MnCuBaS3 (space group Cmcm); r²SCAN with spin–orbit coupling; mL(Mn) with spins along the a direction: -0.003 μB; orbital magnetic moment of manganese with spins along the b axis: -0.003 μB
Fe5Co6Si (space group Immm); r²SCAN with spin–orbit coupling; Si orbital moment for magnetization along the c axis: -0.003 μB; orbital magnetic moment of silicon with spins along the b axis: -0.003 μB